{"compound": "Nb2Ni2In", "space_group": "No. 127", "method": "DFT (r2SCAN)", "imaginary part of the interband dielectric function at 0.5 eV": 49, "imaginary part of the interband dielectric function at 0.75 eV": 44, "imaginary part of the interband dielectric function at 1 eV": 45, "imaginary part of the interband dielectric function at 1.25 eV": 37, "imaginary part of the interband dielectric function at 1.5 eV": 31, "imaginary part of the interband dielectric function at 2 eV": 29}
{"compound": "Y3Zn9Al2", "space_group": "No. 71", "method": "DFT (r2SCAN)", "imaginary part of the interband dielectric function at 0.5 eV": 77, "imaginary part of the interband dielectric function at 0.75 eV": 62, "imaginary part of the interband dielectric function at 1 eV": 42, "imaginary part of the interband dielectric function at 1.25 eV": 31, "imaginary part of the interband dielectric function at 1.5 eV": 26, "imaginary part of the interband dielectric function at 2 eV": 18}